Calculated properties

Calculations on FeSbO$_{2}$Cl (P1) with r2SCAN+U+rVV10 yield an energy separation to the next valence band of the same spin of 0.21 eV.

Calculations on Mn$_{4}$SiO$_{7}$ (P6$_{3}$) with r2SCAN+U yield an energy separation to the next valence band of the same spin of 0.00 eV.

With r2SCAN+rVV10, we obtain for RbNp$_{2}$Cl$_{6}$ (P$\bar{1}$) an energy separation to the next valence band of the same spin of 0.33 eV.

With r2SCAN+U, we obtain for manganic oxide (R$\bar{3}$) an energy separation to the next valence band of the same spin of 0.04 eV.

Calculations on RbKMnCl$_{4}$ (P2$_{1}$/m) with r2SCAN+U+rVV10 yield an energy separation to the next valence band of the same spin of 0.31 eV.

Calculations on LuWO$_{4}$ (P2/c) with r2SCAN+U yield an energy separation to the next valence band of the same spin of 2.59 eV.

Calculations on MgAlVO4 (Imma) with r2SCAN+U yield an energy separation to the next valence band of the same spin of 0.00 eV.

With r2SCAN+U, we obtain for Ba$_{2}$CeMoO$_{6}$ (I4/m) an energy separation to the next valence band of the same spin of 0.00 eV.

With r2SCAN+rVV10, we obtain for CsYMnSe3 (Cmcm) an energy separation to the next valence band of the same spin of 0.00 eV.

Calculations on Ca$_{3}$MnFe$_{2}$O$_{8}$ (P2$_{1}$) with r2SCAN+U yield an energy separation to the next valence band of the same spin of 0.05 eV.

Calculations on Ca2BiFeO6 (C2/m) with r2SCAN+U yield an energy separation to the next valence band of the same spin of 0.33 eV.

Calculations on KMnSb (P4/nmm) with r2SCAN+rVV10 yield an energy separation to the next valence band of the same spin of 0.00 eV.

With r2SCAN+U, we obtain for Mg$_{14}$NiCoO$_{16}$ (Pmmm) an energy separation to the next valence band of the same spin of 0.01 eV.

With r2SCAN+U, we obtain for Li$_{4}$Cr$_{3}$VO$_{8}$ (P2/m) an energy separation to the next valence band of the same spin of 0.04 eV.

Calculations on Cs2GaVF6 (R-3m) with r2SCAN+U yield an energy separation to the next valence band of the same spin of 0.00 eV and an energy spacing ΔE between the α- and β-spin valence-band tops of 1.19 eV.

Calculations on Fr2MnH5 (I4mm) with DFT (r2SCAN) yield an energy separation to the next valence band of the same spin of 1.21 eV.

With r2SCAN+U, we obtain for Fe5O3F7 (C2) an energy separation to the next valence band of the same spin of 0.08 eV and an energy spacing ΔE between the α- and β-spin valence-band tops of 0.17 eV.

Calculations on RaSr2CoO5 (I4/mcm) with r2SCAN+U yield an energy separation to the next valence band of the same spin of 0.00 eV.

Calculations on SrGeMoO5 (C2/c) with r2SCAN+U yield an energy separation to the next valence band of the same spin of 0.00 eV.

Calculations on Rb$_{4}$Ac$_{3}$PuO$_{8}$ (R$\bar{3}$m) with DFT (r2SCAN) yield an energy separation to the next valence band of the same spin of 0.11 eV and an energy spacing ΔE between the α- and β-spin valence-band tops of 2.61 eV.

Calculations on Li$_{3}$Sr$_{2}$IrO$_{6}$ (P$\bar{1}$) with DFT (r2SCAN) yield an energy separation to the next valence band of the same spin of 0.26 eV.

With DFT (r2SCAN), we obtain for AmP$_{3}$O$_{9}$ (C222$_{1}$) an energy separation to the next valence band of the same spin of 0.11 eV.

With DFT (r2SCAN), we obtain for YCrPaO6 (P312) an energy separation to the next valence band of the same spin of 0.05 eV.

With DFT (r2SCAN), we obtain for gadolinium indate (Pnma) an energy separation to the next valence band of the same spin of 0.05 eV.